DFT results

OH-terminated amorphous SiO2 (4.1 OH nm⁻²), reaction O-H* + AlMe2(OiPr) → O-AlMe2* + iPrOH (AlMe2(OiPr) = isopropoxodimethylaluminium), 1.45 nm² supercell, gas pressure 10 Pa
functional: transition-state theory on optB88-vdW//r2SCAN+rVV10
remark: not checked against measurements; an upper limit; one patch of a glass that a learned potential made; the slab has a lower form
Arrhenius activation energy of desorption of the gaseous product (250 °C): 0.83 eV
log10 of the rate constant of desorption of the gaseous product in s⁻¹ (250 °C): 9.0